{"compound": "orthorhombic Ba5SrPd", "space_group": "Immm", "method": "DFT-r2SCAN", "on-site magnetic moment m_Sr [μB]": -0.08}
{"compound": "tetragonal Cs4Au2Te", "space_group": "I-42d", "method": "DFT-r2SCAN", "ΔHf [eV atom⁻¹]": -0.71}
{"compound": "NaInNpBr6", "space_group": "P-31c", "method": "r²SCAN+rVV10", "ΔHf [eV atom⁻¹]": -1.47}
{"compound": "orthorhombic La2Ge", "space_group": "Pnma", "method": "DFT-r2SCAN", "resistivity × MFP, worst axis [×10⁻¹⁶ Ω m²]": 77.4, "transport spin polarization [%]": 26}